- PtCoMg4Ba2 in C2/m, No. 12, 2 + 2 superlattice: PBEsol DOS within ~0.4 eV of EF 0.787 states/eV per atom, spin polarization ratio near the Fermi energy -15.82 %, maximum local spin moment 0.452 μ_B
- ordered Hf1.5Ti1.5Au in Pmmm, No. 47, 1 + 1 superlattice: PBEsol DOS within ~0.4 eV of EF 0.913 states/eV per atom
- MgAgAs in P4/nmm: AM05 DOS within ~0.4 eV of EF 0.118 states/eV per atom
- Cd2HfAlPd4 in P4/mmm, 1 + 1 superlattice: HSE06 DOS within ~0.4 eV of EF 0.360 states/eV per atom